| crystal | case | method | remark | height above the adsorbate-free surface's top heavy atom [Å] |
|---|---|---|---|---|
| pristine rutile SnO2(110) | N atom (in C9H17HfN2; bonded to 2 C and Hf; N-C 1.45 to 1.46 Å, N-Hf 2.04 Å) of reacted HfCp(NMe2)3 (split into C9H17HfN2 (on O) and C2H6N (on Sn)), at a coverage of 0.78/nm² | r²SCAN+rVV10 | other products may be lower | 3.3 |